Relaxed structures from a DFT study of Ar on Nb's site at the 1/2⟨111⟩ screw dislocation in Nb (Im-3m)

They can include metastable forms and reference structures, such as a clean host or a free molecule. Learned potentials proposed many of the starting structures, and made any amorphous part.

The defect in the dipole's cell (ArNb404), relaxed in PBEsol with the first 222 atoms held:
405
Lattice="20.0833 -20.8592 1.4861 20.0833 20.8592 -1.4861 0 0 8.5031" pbc="T T T"
Nb 20.99 17.399 -1.175
Nb 27.617 10.427 -0.593
Nb 15.645 8.146 -0.403
Nb 23.69 12.772 -0.394
Nb 19.699 5.807 -0.261
Nb 19.711 10.424 -0.332
Nb 19.703 15.042 -0.294
Nb 15.62 3.591 -0.241
Nb 6.013 5.881 -0.106
Nb 15.473 -1.025 0.122
Nb 10.142 3.651 0.221
Nb 10.147 8.156 0.206
Nb 4.822 -1.022 0.353
Nb 26.31 12.783 0.428
Nb 14.277 5.873 0.534
Nb 11.457 -8.085 0.644
Nb 11.462 -3.385 0.558
Nb 18.362 8.129 0.621
Nb 22.372 10.425 0.586
Nb 18.365 12.718 0.604
Nb 22.359 15.099 0.624
Nb 8.775 1.329 0.714
Nb 4.669 3.598 0.686
Nb 18.316 3.533 0.764
Nb 7.535 -5.726 0.917
Nb 14.212 1.311 0.86
Nb 8.76 5.883 1.038
Nb 18.024 -5.757 1.225
Nb 3.562 -3.392 1.203
Nb 7.447 -1.036 1.178
Nb 18.022 -15.104 1.255
Nb 22.016 -12.722 1.275
Nb 18.009 -10.43 1.293
Nb 14.088 -3.372 1.294
Nb 12.903 8.155 1.34
Nb 14.072 -8.076 1.438
Nb 25.001 10.426 1.438
Nb 3.401 1.272 1.47
Nb 12.898 3.611 1.486
Nb 17.011 10.423 1.508
Nb 24.991 15.132 1.475
Nb 17.003 5.857 1.586
Nb 21.045 8.102 1.573
Nb 21.047 12.747 1.558
Nb 10.149 -10.432 1.682
Nb 10.148 -5.739 1.67
Nb 10.145 -1.034 1.655
Nb 20.99 17.399 1.659
Nb 16.892 1.268 1.823
Nb 7.389 3.617 1.793
Nb 20.809 -19.681 2.008
Nb 6.207 -3.37 2.03
Nb 16.736 -3.391 2.119
Nb 12.847 -1.041 2.131
Nb 20.678 -15.047 2.173
Nb 20.67 -10.429 2.211
Nb 11.53 5.879 2.225
Nb 27.617 10.427 2.242
Nb 16.691 -12.777 2.273
Nb 24.733 -12.705 2.3
Nb 16.692 -8.084 2.259
Nb 2.158 -1.094 2.29
Nb 12.761 -5.727 2.421
Nb 6.077 1.315 2.434
Nb 15.645 8.146 2.431
Nb 23.69 12.772 2.44
Nb 12.764 -10.432 2.472
Nb 19.711 10.424 2.502
Nb 19.703 15.042 2.541
Nb 11.511 1.324 2.578
Nb 15.62 3.591 2.593
Nb 19.699 5.807 2.573
Nb 8.84 -8.084 2.707
Nb 6.013 5.881 2.729
Nb 8.831 -3.384 2.768
Nb 15.473 -1.025 2.956
Nb 10.147 8.156 3.04
Nb 19.392 -17.403 3.054
Nb 19.336 -8.107 3.14
Nb 10.142 3.651 3.055
Nb 23.371 -14.994 3.162
Nb 19.334 -12.752 3.156
Nb 15.388 -5.726 3.211
Nb 4.822 -1.022 3.187
Nb 15.38 -10.431 3.275
Nb 26.31 12.783 3.262
Nb 27.473 -12.699 3.39
Nb 11.462 -3.385 3.392
Nb 14.277 5.873 3.369
Nb 22.372 10.425 3.42
Nb 18.365 12.718 3.439
Nb 11.457 -8.085 3.478
Nb 8.775 1.329 3.548
Nb 4.669 3.598 3.52
Nb 18.362 8.129 3.456
Nb 22.359 15.099 3.459
Nb 18.316 3.533 3.599
Nb 14.212 1.311 3.694
Nb 7.535 -5.726 3.752
Nb 8.76 5.883 3.872
Nb 22.059 -17.322 4
Nb 3.562 -3.392 4.038
Nb 7.447 -1.036 4.012
Nb 18.022 -15.104 4.089
Nb 22.016 -12.722 4.109
Nb 18.009 -10.43 4.128
Nb 18.024 -5.757 4.059
Nb 14.088 -3.372 4.128
Nb 12.903 8.155 4.175
Nb 14.072 -8.076 4.272
Nb 3.401 1.272 4.305
Nb 12.898 3.611 4.321
Nb 17.011 10.423 4.342
Nb 25.001 10.426 4.272
Nb 24.991 15.132 4.309
Nb 17.003 5.857 4.421
Nb 21.044 8.102 4.407
Nb 21.047 12.747 4.392
Nb 10.149 -10.432 4.517
Nb 10.148 -5.739 4.504
Nb 10.145 -1.034 4.489
Nb 20.99 17.399 4.494
Nb 7.389 3.617 4.627
Nb 16.892 1.268 4.657
Nb 20.809 -19.681 4.843
Nb 6.207 -3.37 4.864
Nb 20.678 -15.047 5.007
Nb 20.67 -10.429 5.046
Nb 16.736 -3.391 4.953
Nb 12.847 -1.041 4.966
Nb 16.691 -12.777 5.107
Nb 24.733 -12.705 5.135
Nb 16.692 -8.084 5.093
Nb 2.158 -1.094 5.124
Nb 11.53 5.879 5.059
Nb 27.617 10.427 5.076
Nb 12.764 -10.432 5.306
Nb 12.761 -5.727 5.255
Nb 6.077 1.315 5.268
Nb 15.645 8.146 5.265
Nb 19.711 10.424 5.336
Nb 23.69 12.772 5.275
Nb 11.511 1.324 5.412
Nb 15.62 3.591 5.428
Nb 19.699 5.807 5.407
Nb 19.703 15.042 5.375
Nb 8.84 -8.084 5.541
Nb 8.831 -3.384 5.602
Nb 6.013 5.881 5.563
Nb 15.473 -1.025 5.79
Nb 19.392 -17.404 5.888
Nb 10.142 3.651 5.89
Nb 10.147 8.156 5.874
Nb 23.371 -14.994 5.996
Nb 19.334 -12.752 5.99
Nb 19.336 -8.107 5.975
Nb 15.388 -5.726 6.045
Nb 4.822 -1.022 6.022
Nb 15.38 -10.431 6.11
Nb 26.31 12.783 6.096
Nb 27.473 -12.699 6.225
Nb 11.462 -3.385 6.226
Nb 14.277 5.873 6.203
Nb 11.457 -8.085 6.313
Nb 18.362 8.129 6.29
Nb 22.372 10.425 6.254
Nb 18.365 12.718 6.273
Nb 22.359 15.099 6.293
Nb 8.775 1.329 6.382
Nb 18.316 3.533 6.433
Nb 4.669 3.598 6.355
Nb 14.212 1.311 6.529
Nb 7.535 -5.726 6.586
Nb 8.76 5.883 6.706
Nb 22.059 -17.322 6.834
Nb 7.447 -1.036 6.847
Nb 18.022 -15.104 6.923
Nb 22.016 -12.722 6.943
Nb 18.024 -5.757 6.894
Nb 3.562 -3.392 6.872
Nb 18.009 -10.43 6.962
Nb 14.088 -3.372 6.962
Nb 12.903 8.155 7.009
Nb 14.072 -8.075 7.106
Nb 3.401 1.272 7.139
Nb 25.001 10.426 7.107
Nb 24.991 15.132 7.143
Nb 12.898 3.611 7.155
Nb 21.045 8.102 7.242
Nb 17.011 10.423 7.177
Nb 21.047 12.747 7.226
Nb 10.148 -5.739 7.339
Nb 10.145 -1.034 7.324
Nb 17.003 5.857 7.255
Nb 10.149 -10.432 7.351
Nb 16.892 1.268 7.491
Nb 7.389 3.617 7.461
Nb 20.809 -19.681 7.677
Nb 6.207 -3.37 7.699
Nb 20.678 -15.047 7.841
Nb 16.736 -3.391 7.787
Nb 12.847 -1.041 7.8
Nb 16.691 -12.777 7.942
Nb 20.67 -10.429 7.88
Nb 16.692 -8.084 7.927
Nb 11.53 5.879 7.894
Nb 24.733 -12.705 7.969
Nb 2.158 -1.094 7.958
Nb 12.764 -10.432 8.14
Nb 12.761 -5.727 8.089
Nb 6.077 1.315 8.103
Nb 11.511 1.324 8.247
Nb 8.84 -8.084 8.375
Nb 8.831 -3.384 8.437
Nb 19.392 -17.403 8.723
Nb 23.371 -14.994 8.831
Nb 19.334 -12.752 8.824
Nb 19.336 -8.107 8.809
Nb 15.38 -10.431 8.944
Nb 15.388 -5.726 8.88
Nb 27.473 -12.699 9.059
Nb 22.059 -17.322 9.669
Nb 11.529 10.419 -0.644
Nb 23.688 8.083 -0.384
Nb 15.653 12.698 -0.411
Nb 34.179 3.362 -0.158
Nb 19.571 1.176 -0.071
Nb 19.57 19.676 -0.124
Nb 30.261 1.044 0.161
Nb 30.229 5.73 0.184
Nb 27.487 -3.63 0.429
Nb 36.979 -1.273 0.416
Nb 26.309 8.071 0.433
Nb 26.276 3.377 0.547
Nb 14.28 10.423 0.459
Nb 22.357 5.756 0.644
Nb 32.913 1.034 0.698
Nb 36.821 3.387 0.674
Nb 18.32 17.317 0.718
Nb 22.243 1.085 0.848
Nb 31.629 -5.905 0.876
Nb 32.848 5.718 0.946
Nb 26.134 -1.321 1.031
Nb 18.141 -1.095 1.016
Nb 22.07 -3.54 1.114
Nb 35.712 -3.611 1.216
Nb 28.922 3.349 1.24
Nb 28.925 8.08 1.22
Nb 22.018 -8.136 1.261
Nb 31.723 -1.339 1.344
Nb 12.915 12.69 1.35
Nb 14.072 -12.788 1.445
Nb 26.102 -10.429 1.433
Nb 26.102 -5.889 1.366
Nb 35.559 1.023 1.531
Nb 24.996 5.722 1.483
Nb 17.011 14.986 1.565
Nb 30.242 -8.17 1.702
Nb 24.909 1.026 1.718
Nb 20.987 3.454 1.695
Nb 30.299 -3.715 1.788
Nb 20.812 -1.187 1.941
Nb 31.554 3.385 1.913
Nb 34.375 -5.898 2.015
Nb 31.542 8.076 1.998
Nb 20.683 -5.813 2.141
Nb 24.781 -3.608 2.117
Nb 28.904 -1.423 2.17
Nb 11.532 10.42 2.191
Nb 24.738 -8.145 2.291
Nb 34.318 -1.326 2.321
Nb 27.626 5.722 2.262
Nb 38.226 1.091 2.427
Nb 23.687 8.085 2.447
Nb 15.653 12.693 2.426
Nb 28.855 -10.432 2.544
Nb 28.855 -5.906 2.543
Nb 27.556 0.999 2.468
Nb 23.641 3.394 2.57
Nb 34.182 3.365 2.678
Nb 19.573 19.675 2.71
Nb 19.569 1.177 2.762
Nb 23.486 -1.275 2.88
Nb 33.008 -3.639 3.005
Nb 19.394 -3.458 3.006
Nb 30.252 1.017 2.95
Nb 30.228 5.74 3.012
Nb 23.376 -5.856 3.133
Nb 15.39 -15.137 3.234
Nb 23.37 -10.428 3.207
Nb 27.497 -3.618 3.249
Nb 36.978 -1.276 3.251
Nb 26.307 8.078 3.263
Nb 14.283 10.417 3.293
Nb 27.483 -8.16 3.394
Nb 26.288 3.377 3.365
Nb 32.923 1.025 3.531
Nb 36.825 3.39 3.51
Nb 22.355 5.76 3.478
Nb 18.318 17.319 3.556
Nb 31.629 -5.897 3.734
Nb 22.243 1.093 3.68
Nb 26.172 -1.303 3.839
Nb 18.14 -1.095 3.85
Nb 32.844 5.718 3.787
Nb 22.069 -3.544 3.947
Nb 22.018 -8.135 4.096
Nb 35.713 -3.612 4.059
Nb 31.607 -1.311 4.115
Nb 28.913 3.401 4.074
Nb 28.922 8.081 4.055
Nb 26.102 -5.88 4.194
Nb 12.909 12.699 4.178
Nb 14.071 -12.788 4.281
Nb 26.102 -10.429 4.269
Nb 24.993 5.731 4.311
Nb 35.564 1.023 4.362
Nb 17.01 14.99 4.401
Nb 30.238 -8.166 4.534
Nb 24.891 1.036 4.542
Nb 20.987 3.453 4.53
Nb 30.219 -3.62 4.608
Nb 31.549 3.393 4.738
Nb 20.817 -1.186 4.774
Nb 31.541 8.078 4.835
Nb 34.372 -5.879 4.85
Nb 28.811 -1.255 4.94
Nb 20.682 -5.811 4.974
Nb 24.763 -3.575 4.963
Nb 11.529 10.423 5.024
Nb 24.734 -8.148 5.124
Nb 34.312 -1.317 5.147
Nb 27.614 5.733 5.098
Nb 27.515 1.115 5.293
Nb 38.225 1.089 5.263
Nb 23.69 8.081 5.282
Nb 15.648 12.7 5.255
Nb 28.855 -10.432 5.379
Nb 28.856 -5.884 5.367
Nb 23.641 3.398 5.402
Nb 34.18 3.361 5.509
Nb 19.573 19.675 5.545
Nb 19.569 1.176 5.597
Nb 23.48 -1.267 5.71
Nb 30.287 1.135 5.724
Nb 32.968 -3.602 5.84
Nb 19.392 -3.458 5.841
Nb 30.227 5.738 5.855
Nb 23.371 -10.425 6.041
Nb 23.379 -5.857 5.966
Nb 15.392 -15.137 6.069
Nb 27.46 -3.643 6.056
Nb 36.979 -1.273 6.093
Nb 26.31 8.077 6.101
Nb 14.281 10.421 6.123
Nb 27.476 -8.157 6.226
Nb 26.281 3.383 6.223
Nb 36.821 3.388 6.345
Nb 22.354 5.756 6.312
Nb 32.926 1.013 6.363
Nb 18.321 17.317 6.389
Nb 22.239 1.09 6.517
Nb 31.623 -5.909 6.553
Nb 32.848 5.72 6.621
Nb 26.157 -1.309 6.658
Nb 18.139 -1.095 6.683
Nb 22.063 -3.544 6.784
Nb 22.016 -8.134 6.929
Nb 35.706 -3.604 6.887
Nb 31.625 -1.314 6.902
Nb 28.913 3.385 6.936
Nb 28.927 8.083 6.892
Nb 26.105 -5.873 7.046
Nb 12.914 12.687 7.02
Nb 14.071 -12.79 7.115
Nb 26.103 -10.427 7.102
Nb 24.991 5.729 7.145
Nb 35.559 1.023 7.199
Nb 17.013 14.99 7.232
Nb 30.237 -8.168 7.369
Nb 30.222 -3.709 7.44
Nb 24.902 1.035 7.386
Nb 20.985 3.454 7.365
Nb 20.81 -1.187 7.614
Nb 31.543 3.376 7.594
Nb 34.372 -5.887 7.682
Nb 31.541 8.079 7.668
Nb 20.679 -5.814 7.809
Nb 24.764 -3.593 7.793
Ar 29.142 -1.185 7.795
Nb 27.621 5.728 7.935
Nb 24.733 -8.151 7.953
Nb 34.299 -1.323 7.969
Nb 27.487 1.039 8.137
Nb 38.227 1.089 8.097
Nb 28.856 -10.434 8.211
Nb 28.859 -5.895 8.203
Nb 23.641 3.392 8.239
Nb 23.491 -1.274 8.533
Nb 32.995 -3.629 8.647
Nb 19.393 -3.461 8.676
Nb 23.372 -5.861 8.799
Nb 15.391 -15.136 8.902
Nb 23.37 -10.427 8.877
Nb 27.48 -8.162 9.06

The defect in the dipole's cell (ArNb404), relaxed in PBEsol with the first 213 atoms held:
405
Lattice="20.0833 -20.8592 1.4861 20.0833 20.8592 -1.4861 0 0 8.5031" pbc="T T T"
Nb 20.99 17.399 -1.175
Nb 11.526 10.426 -0.655
Nb 15.645 8.146 -0.403
Nb 15.648 12.7 -0.422
Nb 19.699 5.807 -0.261
Nb 19.711 10.424 -0.332
Nb 19.703 15.042 -0.294
Nb 15.62 3.591 -0.241
Nb 19.57 1.177 -0.067
Nb 6.013 5.881 -0.106
Nb 19.572 19.676 -0.13
Nb 15.473 -1.025 0.122
Nb 10.142 3.651 0.221
Nb 10.147 8.156 0.206
Nb 27.484 -3.616 0.392
Nb 4.822 -1.022 0.353
Nb 14.277 5.873 0.534
Nb 14.278 10.423 0.451
Nb 18.362 8.129 0.621
Nb 18.365 12.718 0.604
Nb 8.775 1.329 0.714
Nb 4.669 3.598 0.686
Nb 18.322 17.317 0.713
Nb 31.622 -5.887 0.841
Nb 18.316 3.533 0.764
Nb 22.243 1.089 0.862
Nb 14.212 1.311 0.86
Nb 18.139 -1.093 1.017
Nb 8.76 5.883 1.038
Nb 22.065 -3.538 1.114
Nb 35.714 -3.602 1.193
Nb 3.562 -3.392 1.203
Nb 7.447 -1.036 1.178
Nb 22.019 -8.134 1.258
Nb 26.105 -5.878 1.344
Nb 12.903 8.155 1.34
Nb 12.908 12.694 1.323
Nb 26.103 -10.428 1.428
Nb 3.401 1.272 1.47
Nb 12.898 3.611 1.486
Nb 17.011 10.423 1.508
Nb 17.003 5.857 1.586
Nb 17.01 14.989 1.551
Nb 30.235 -8.16 1.673
Nb 30.24 -3.655 1.658
Nb 10.145 -1.034 1.655
Nb 20.987 3.453 1.705
Nb 20.99 17.399 1.659
Nb 16.892 1.268 1.823
Nb 7.389 3.617 1.793
Nb 20.811 -1.182 1.946
Nb 20.809 -19.681 2.008
Nb 34.369 -5.885 1.985
Nb 24.762 -3.595 2.12
Nb 12.847 -1.041 2.131
Nb 11.53 5.879 2.225
Nb 11.526 10.426 2.18
Nb 24.733 -12.705 2.3
Nb 24.736 -8.151 2.282
Nb 2.158 -1.094 2.29
Nb 6.077 1.315 2.434
Nb 15.645 8.146 2.431
Nb 15.648 12.7 2.413
Nb 28.855 -10.43 2.534
Nb 28.852 -5.884 2.488
Nb 19.711 10.424 2.502
Nb 19.703 15.042 2.541
Nb 11.511 1.324 2.578
Nb 15.62 3.591 2.593
Nb 19.699 5.807 2.573
Nb 6.013 5.881 2.729
Nb 19.572 19.676 2.705
Nb 19.57 1.177 2.767
Nb 32.993 -3.622 2.92
Nb 23.49 -1.273 2.89
Nb 19.394 -3.457 3.008
Nb 15.473 -1.025 2.956
Nb 10.147 8.156 3.04
Nb 23.378 -5.862 3.127
Nb 10.142 3.651 3.055
Nb 23.371 -14.994 3.162
Nb 23.37 -10.428 3.205
Nb 27.484 -3.616 3.227
Nb 4.822 -1.022 3.187
Nb 14.278 10.423 3.285
Nb 27.473 -12.699 3.39
Nb 27.478 -8.159 3.373
Nb 14.277 5.873 3.369
Nb 18.365 12.718 3.439
Nb 8.775 1.329 3.548
Nb 4.669 3.598 3.52
Nb 18.362 8.129 3.456
Nb 18.322 17.317 3.547
Nb 18.316 3.533 3.599
Nb 31.622 -5.887 3.676
Nb 22.243 1.089 3.696
Nb 14.212 1.311 3.694
Nb 22.065 -3.538 3.949
Nb 18.139 -1.093 3.851
Nb 8.76 5.883 3.872
Nb 22.059 -17.322 4
Nb 35.714 -3.602 4.027
Nb 3.562 -3.392 4.038
Nb 7.447 -1.036 4.012
Nb 22.019 -8.134 4.092
Nb 26.105 -5.878 4.179
Nb 12.903 8.155 4.175
Nb 12.908 12.694 4.157
Nb 26.103 -10.428 4.262
Nb 3.401 1.272 4.305
Nb 12.898 3.611 4.321
Nb 17.011 10.423 4.342
Nb 17.003 5.857 4.421
Nb 17.01 14.989 4.386
Nb 30.235 -8.16 4.508
Nb 30.24 -3.655 4.492
Nb 10.145 -1.034 4.489
Nb 20.987 3.453 4.539
Nb 20.99 17.399 4.494
Nb 7.389 3.617 4.627
Nb 16.892 1.268 4.657
Nb 20.809 -19.681 4.843
Nb 34.369 -5.885 4.819
Nb 20.811 -1.182 4.78
Nb 24.762 -3.596 4.954
Nb 12.847 -1.041 4.966
Nb 11.526 10.426 5.014
Nb 24.733 -12.705 5.135
Nb 24.736 -8.151 5.116
Nb 2.158 -1.094 5.124
Nb 11.53 5.879 5.059
Nb 15.648 12.7 5.247
Nb 28.852 -5.884 5.322
Nb 6.077 1.315 5.268
Nb 15.645 8.146 5.265
Nb 19.711 10.424 5.336
Nb 28.855 -10.43 5.368
Nb 11.511 1.324 5.412
Nb 15.62 3.591 5.428
Nb 19.699 5.807 5.407
Nb 19.703 15.042 5.375
Nb 19.572 19.676 5.539
Nb 19.57 1.177 5.602
Nb 6.013 5.881 5.563
Nb 23.49 -1.273 5.725
Nb 32.993 -3.622 5.755
Nb 19.394 -3.457 5.843
Nb 15.473 -1.025 5.79
Nb 10.142 3.651 5.89
Nb 10.147 8.156 5.874
Nb 23.371 -14.994 5.996
Nb 23.37 -10.427 6.039
Nb 23.378 -5.862 5.961
Nb 4.822 -1.022 6.022
Nb 27.484 -3.616 6.061
Nb 14.278 10.423 6.12
Nb 27.473 -12.699 6.225
Nb 27.478 -8.159 6.207
Nb 14.277 5.873 6.203
Nb 18.362 8.129 6.29
Nb 18.365 12.718 6.273
Nb 8.775 1.329 6.382
Nb 18.316 3.533 6.433
Nb 4.669 3.598 6.355
Nb 18.322 17.317 6.382
Nb 31.622 -5.887 6.51
Nb 22.243 1.089 6.53
Nb 14.212 1.311 6.529
Nb 18.139 -1.093 6.686
Nb 8.76 5.883 6.706
Nb 22.059 -17.322 6.834
Nb 22.065 -3.538 6.783
Nb 7.447 -1.036 6.847
Nb 22.019 -8.134 6.926
Nb 35.714 -3.602 6.861
Nb 3.562 -3.392 6.872
Nb 26.105 -5.878 7.013
Nb 12.903 8.155 7.009
Nb 12.908 12.694 6.991
Nb 26.103 -10.428 7.097
Nb 3.401 1.272 7.139
Nb 12.898 3.611 7.155
Nb 17.011 10.423 7.177
Nb 17.01 14.989 7.22
Nb 30.235 -8.16 7.342
Nb 30.24 -3.655 7.327
Nb 10.145 -1.034 7.324
Nb 17.003 5.857 7.255
Nb 20.987 3.453 7.373
Nb 16.892 1.268 7.491
Nb 7.389 3.617 7.461
Nb 20.811 -1.182 7.614
Nb 20.809 -19.681 7.677
Nb 34.369 -5.885 7.653
Nb 24.762 -3.595 7.789
Nb 12.847 -1.041 7.8
Nb 11.53 5.879 7.894
Nb 24.733 -12.705 7.969
Nb 24.736 -8.151 7.951
Nb 2.158 -1.094 7.958
Nb 6.077 1.315 8.103
Nb 28.855 -10.43 8.202
Nb 28.852 -5.884 8.157
Nb 11.511 1.324 8.247
Nb 32.993 -3.622 8.589
Nb 23.49 -1.273 8.559
Nb 19.394 -3.457 8.677
Nb 23.371 -14.994 8.831
Nb 23.378 -5.862 8.795
Nb 23.37 -10.427 8.874
Nb 27.478 -8.159 9.042
Nb 27.473 -12.699 9.059
Nb 22.059 -17.322 9.669
Nb 27.612 10.418 -0.586
Nb 23.676 8.079 -0.367
Nb 23.685 12.777 -0.393
Nb 23.643 3.385 -0.241
Nb 34.172 3.368 -0.16
Nb 30.243 1.026 0.215
Nb 30.223 5.731 0.217
Nb 36.98 -1.276 0.409
Nb 26.292 8.067 0.435
Nb 26.302 12.782 0.424
Nb 11.462 -3.385 0.558
Nb 26.293 3.366 0.577
Nb 22.366 10.429 0.589
Nb 22.359 15.1 0.625
Nb 11.464 -8.086 0.65
Nb 32.935 1.035 0.703
Nb 36.817 3.388 0.676
Nb 22.352 5.749 0.655
Nb 7.538 -5.728 0.905
Nb 26.17 -1.316 1.018
Nb 32.847 5.696 0.97
Nb 18.024 -15.111 1.25
Nb 18.029 -5.754 1.227
Nb 31.607 -1.335 1.162
Nb 22.021 -12.724 1.276
Nb 18.017 -10.425 1.285
Nb 14.086 -3.369 1.296
Nb 28.915 3.374 1.322
Nb 28.853 8.068 1.298
Nb 14.085 -12.806 1.44
Nb 14.083 -8.071 1.437
Nb 24.99 10.424 1.443
Nb 35.559 1.018 1.526
Nb 24.985 5.719 1.503
Nb 24.991 15.134 1.472
Nb 21.044 8.103 1.574
Nb 21.045 12.749 1.559
Nb 10.104 -10.389 1.744
Nb 10.152 -5.739 1.666
Nb 24.91 1.018 1.754
Nb 31.539 3.385 1.94
Nb 6.209 -3.371 2.028
Nb 31.528 8.068 1.994
Nb 20.683 -5.811 2.141
Nb 16.736 -3.391 2.121
Nb 28.872 -1.33 2.134
Nb 20.681 -15.048 2.171
Nb 20.675 -10.432 2.21
Nb 27.6 10.43 2.25
Nb 16.709 -12.782 2.268
Nb 16.7 -8.08 2.263
Nb 34.305 -1.32 2.279
Nb 27.613 5.711 2.299
Nb 12.762 -5.728 2.425
Nb 38.223 1.087 2.424
Nb 23.686 12.774 2.442
Nb 12.805 -10.391 2.525
Nb 23.68 8.078 2.463
Nb 27.537 1.036 2.578
Nb 23.646 3.384 2.592
Nb 8.82 -8.06 2.72
Nb 34.172 3.365 2.683
Nb 8.832 -3.384 2.766
Nb 30.234 5.739 3.036
Nb 19.391 -17.405 3.054
Nb 19.339 -8.109 3.139
Nb 30.241 1.027 3.05
Nb 15.388 -15.129 3.226
Nb 19.331 -12.757 3.15
Nb 15.393 -5.723 3.217
Nb 36.98 -1.276 3.243
Nb 15.397 -10.44 3.274
Nb 26.296 8.064 3.288
Nb 26.301 12.783 3.262
Nb 11.461 -3.386 3.393
Nb 26.295 3.367 3.416
Nb 22.363 10.426 3.424
Nb 11.45 -8.084 3.483
Nb 32.933 1.034 3.536
Nb 36.819 3.392 3.509
Nb 22.35 5.753 3.489
Nb 22.357 15.1 3.459
Nb 7.535 -5.727 3.751
Nb 32.842 5.731 3.792
Nb 26.17 -1.317 3.851
Nb 31.608 -1.333 3.998
Nb 18.028 -15.112 4.088
Nb 22.021 -12.724 4.106
Nb 18.018 -10.427 4.126
Nb 18.028 -5.753 4.062
Nb 14.087 -3.371 4.131
Nb 28.94 8.069 4.104
Nb 14.051 -12.794 4.245
Nb 28.922 3.372 4.152
Nb 14.082 -8.074 4.278
Nb 24.987 5.711 4.336
Nb 24.996 10.433 4.274
Nb 24.989 15.135 4.308
Nb 35.557 1.021 4.36
Nb 21.038 8.103 4.409
Nb 21.044 12.75 4.393
Nb 10.143 -10.441 4.517
Nb 10.151 -5.738 4.505
Nb 24.908 1.018 4.589
Nb 31.56 3.383 4.779
Nb 31.567 8.052 4.809
Nb 6.208 -3.369 4.863
Nb 20.686 -15.049 5.005
Nb 20.68 -10.431 5.042
Nb 20.685 -5.812 4.974
Nb 16.735 -3.39 4.956
Nb 28.871 -1.331 4.968
Nb 16.707 -12.783 5.096
Nb 16.703 -8.085 5.094
Nb 34.304 -1.321 5.113
Nb 27.617 5.723 5.134
Nb 27.601 10.422 5.08
Nb 12.774 -10.444 5.311
Nb 12.755 -5.728 5.261
Nb 38.221 1.086 5.258
Nb 23.689 8.078 5.292
Nb 23.687 12.773 5.276
Nb 27.536 1.034 5.41
Nb 23.644 3.385 5.427
Nb 8.833 -8.083 5.54
Nb 34.182 3.359 5.512
Nb 8.832 -3.383 5.601
Nb 19.391 -17.407 5.889
Nb 30.24 1.03 5.884
Nb 30.223 5.691 5.862
Nb 19.344 -12.757 5.982
Nb 19.342 -8.106 5.973
Nb 15.39 -5.727 6.048
Nb 15.398 -15.146 6.064
Nb 15.402 -10.429 6.106
Nb 36.979 -1.277 6.077
Nb 26.275 8.063 6.114
Nb 26.305 12.785 6.096
Nb 11.461 -3.387 6.229
Nb 26.294 3.364 6.249
Nb 11.465 -8.086 6.316
Nb 36.821 3.386 6.349
Nb 22.354 5.752 6.323
Nb 22.367 10.426 6.256
Nb 22.359 15.1 6.292
Nb 32.931 1.028 6.371
Nb 7.533 -5.724 6.583
Nb 32.86 5.705 6.616
Nb 26.17 -1.315 6.685
Nb 31.605 -1.338 6.83
Nb 18.03 -15.108 6.92
Nb 22.017 -12.724 6.941
Nb 18.028 -5.753 6.896
Nb 28.879 8.049 6.925
Nb 18.023 -10.434 6.955
Nb 14.087 -3.371 6.965
Nb 28.922 3.379 6.998
Nb 14.153 -12.803 7.069
Nb 14.106 -8.046 7.097
Nb 24.994 10.431 7.117
Nb 24.99 15.133 7.143
Nb 35.558 1.015 7.198
Nb 24.986 5.715 7.174
Nb 21.039 8.103 7.239
Nb 21.045 12.748 7.226
Nb 10.109 -10.381 7.306
Nb 10.148 -5.744 7.339
Nb 24.909 1.02 7.424
Ar 31.441 8.546 7.476
Nb 31.552 3.384 7.612
Nb 6.208 -3.371 7.698
Nb 20.682 -15.052 7.84
Nb 20.683 -5.812 7.808
Nb 16.736 -3.39 7.789
Nb 28.872 -1.33 7.802
Nb 20.675 -10.429 7.878
Nb 16.706 -8.08 7.932
Nb 34.303 -1.321 7.948
Nb 16.709 -12.783 7.951
Nb 27.627 5.724 7.964
Nb 12.845 -10.373 8.112
Nb 12.761 -5.727 8.096
Nb 38.223 1.088 8.092
Nb 27.537 1.034 8.243
Nb 8.837 -8.088 8.378
Nb 8.834 -3.383 8.435
Nb 19.393 -17.408 8.723
Nb 19.344 -12.757 8.813
Nb 19.342 -8.104 8.807
Nb 15.378 -15.134 8.904
Nb 15.389 -10.437 8.943
Nb 15.392 -5.721 8.893
